Computed values

Crystal  Space group  Case  Theory  Remark  Work function [eV]
Ag8Y(100) surface  I4/mmm  8.8 Å film  rev-vdW-DF2  -  4.55
Ga3NiMg2(010) surface  Cmcm  12.7 Å film  vdW-DF2  -  4.15
Zn2TiMg  -  (110) film, about 9 Å thick, with Cd for the outermost Mg  PBEsol  -  4.67
Ta4GeSi(101) surface  P4/mcc  3.9 Å film  HSE06  -  4.27
Zn8Rh(110) surface  I4/mmm  11.5 Å film  vdW-DF-cx  -  4.43
SnY5Se4(100) surface  I4/m  9.2 Å film  HISS  -  2.80
Ta2WMoP4  P-6m2  (11-20) surface, 4.9 Å film  r²SCAN  -  4.58
FePt5Zn4  P4/mmm  (110) surface, 7.9 Å film  r²SCAN  -  4.76
Ga2Rh4Mg5(001) surface  P-1  22.4 Å film  v2-sregTM  -  4.40
VTi3C2N2(010) surface  C2/m  7.5 Å film  LDA  -  3.67
RuHfSi(100) surface  Pnma  6.4 Å film  r²SCAN  -  4.67
NbNi2Al  P4/mmm  (110) surface, 9.8 Å film  r²SCAN  -  4.38
MnFe2Co8Ni  Cmm2  (010) surface, 15.7 Å film  PBEsol  -  4.82
PdNb4Ta5(101) surface  P4/mmm  12.8 Å film  r2SCAN+SOC  -  3.56
ZrSc4Mg(110) surface  P4/mmm  11.3 Å film  r²SCAN  -  3.08
TaMoS2Te2  -  sheet  r²SCAN  doubtful  4.96